Simulation summary

| crystal | case | theory | remark | harmonic wavenumber [cm-1] |
|---|---|---|---|---|
| Si(110) covered with hydrogen except at the reacting site | loss peak (mostly the symmetric C-H stretch of CH3 bonded to Si) in the infrared difference spectrum (after less before, reacting groups only, field normal to the surface, 20 cm-1 line width) of the step SiH2CH3* → SiH* + CH4(g) (at two bonded surface atoms (Si-SiH2CH3 and Si-H)), 1.3 nm² cell | r2SCAN+rVV10 | the product may have lower forms | 3024 |